Simulation summary

[HSE06] Si2CN4 [Aea2], Sb on C's site: nearest-neighbour Sb–N distance, charge state -2 = 1.95 Å, Sb dopant offset from the lattice site at q = -2 = 1.26 Å, nearest-neighbour Sb–N distance, charge state -3 = 1.94 Å, Sb dopant offset from the lattice site at q = -3 = 1.02 Å